DFT results

Calculations on a substitutional tungsten impurity at the copper site in tetragonal CuSrO2 (site fraction 1/8) with PET-OMAD-S (machine-learned potential) yield a substitution energy of -2.3 eV.
Calculations on a substitutional iron impurity at the gallium site in chalcopyrite AGS (#122) (site fraction 1/8) with r²SCAN yield a net spin moment of the cell of 5 μB and a largest spin moment on one atom of 3.670 μB.
With PBEsol, we obtain for a neutral oxygen self-interstitial in Nb2TiK3O9 (#164) (calculated in a cell of 30 atoms) a density of states within about 0.4 eV of the Fermi level of 0.003 states/eV per atom.
With HSE06, we obtain for Sr substituting for La in La3Fe5O12 (Ia-3d) (1 in 12) a calculated widest gap near the Fermi level of 2.490 eV, a net spin moment of the cell of 99 μB and a largest spin moment on one atom of 4.245 μB.
Calculations on CoMg3Ca4S8 (#42) with r²SCAN yield a mean distance from Co to its 5 nearest neighbours of 2.395 Å.
With HSE06, we obtain for a (010)-oriented ZnCd4S4Se surface (#44) (4.1 Å thick) a mean distance to the nearest neighbour of 2.415 Å, a distance between the film's outermost nuclei of 3.073 Å and a shortest distance between two atoms of 2.257 Å.
Calculations on a neutral vacancy on the niobium sublattice in Nb2SnBaO8 (#2) (calculated in a cell of 36 atoms) with HSE06 yield a mean outward shift of the defect site's first shell of neighbours of -0.500 Å and a largest shift of a host atom of 2.028 Å.
With HSE12s, we obtain for a (110)-oriented PbCO2Cl surface (#12) (16.6 Å thick) a calculated smallest direct gap of 4.738 eV.